Computed values

| Crystal | Symmetry | Theory | Mean imaginary dielectric constant ε₂ due to interband transitions at wavelengths of 800 to 2500 nm |
|---|---|---|---|
| La2ZrPt4Ge3 | P-4m2, No. 115 | r2SCAN | 30 |
| Na2Cu2Se3 | C2/m, No. 12 | r2SCAN | 6.6 |
| Sc3Zn2Al4 | C2/m | r2SCAN | 27 |
| WMo2Ru5 | Fmm2, No. 42 | r2SCAN | 68 |